Calculated properties

Within LAK on r2SCAN geometries, an O atom (bonded to 2 In and 1 Ga at 1.88 to 2.14 Å) in low-density a-InGaZnO$_4$ (ρ = 5.24 g/cm³) (quenched, defect-free, sample ID 6) (remark: such values missed their lab check; a learned potential made the glass; the sign means little, as η is near 1) is found to have a quadrupole coupling C_Q of ¹⁷O of -3.64 MHz.